Computed values

Formula & Symmetry & Method & Formation energy per atom [eV/atom] \\
\hline
Cu$_2$NiSiSe$_4$ & Pmn2$_1$ & MACE-MPA-0 (machine-learned potential) & -0.28 \\